[PW91] monoclinic Ge4 S1 Se2 Te1 [Pm, #6]: hole eff. mass (directional harmonic avg.) = 0.520 m0
[PBE+D3(BJ)] orthorhombic F2 Hf1 I2 [Cmmm, #65], 1.5 GPa: V/N = 29.3 Å³/atom
[DFT (r2SCAN)] rhombohedral Fe1 Ir3 Sn4 [R3, #146] (remark: not the ground state; doubtful: it includes the strain energy of another functional's geometry): ΔEf = 0.05 eV/atom
[DFT-PBE] trigonal Al1 B1 N1 P1 [P3m1, #156], (0001) in-plane biaxial strain of +2%: cell length a = 3.237 angstrom, c = 5.301 angstrom, D_calc = 2.858 g/cc, nearest-neighbor distance averaged over all atoms = 1.791 angstrom, shortest bond length from P to its first coordination sphere = 2.013 angstrom, d_max from P to its first coordination shell = 2.013 angstrom
[HSE03] O3 Sn2 Zn1, sheet, +4% in-plane biaxial strain: calculated direct band gap = 2.856 eV
[DFT-PBE] monoclinic Cd1 O4 Zn3 [Pm, #6], (001) in-plane biaxial strain of +3% (remark: doubtful: the gap is so narrow that the bands may be inverted): electron band mass = 0.07 m0
[DFT-PBE] SiGe [Imm2]: cell length a = 3.965 angstrom, unit-cell parameter b = 11.88 angstrom, c = 5.598 angstrom, D_calc = 3.806 g/cc, nearest-neighbor distance averaged over all atoms = 2.395 angstrom, minimum nearest-neighbour distance for Si = 2.365 angstrom
[rVV10] orthorhombic Cd1 Se6 Sn5 [Cmm2, #35], +1% [010] uniaxial strain: density of states within about 0.4 eV of the Fermi energy = 0.179 states/eV per atom, energy difference ΔE with respect to the unstrained lattice = 0.386 meV per atom, σ (uniaxial, tension positive) = 0.460 GPa
[r2SCAN+D3(BJ)] rhombohedral Al1 In1 Se3 [R3c, #161] (remark: doubtful: it includes the strain energy of another functional's geometry): ΔEf = -0.76 eV/atom
[RPBE] tetragonal Au1 B1 S2 [I4̄2d, #122]: electron band mass = 0.22 m0
[PET-OMat-S+D3(BJ) (machine-learned potential)] InN [F-43m]: Vickers hardness HV from an empirical formula = 8.236 GPa, longitudinal wave speed cL in a polycrystal = 5.415 km/s, vt (polycrystal) = 2.835 km/s, Debye temperature ΘD from the average sound velocity = 376.6 K; vs observed: InN (P63mc): Vickers hardness = 11.2 GPa, Debye temperature = 660 K (298 K)
[DFT-PBE] tetragonal Cu1 Fe2 O6 Sr3 [P4/mmm, #123], +0.75% [100] uniaxial strain: c = 10.61 angstrom, D_calc = 5.350 g/cc, nearest-neighbor distance averaged over all atoms = 2.130 angstrom, shortest bond length from Cu to its first coordination sphere = 1.966 angstrom, d_max from Cu to its first coordination shell = 1.987 angstrom, average transverse strain = -0.217 %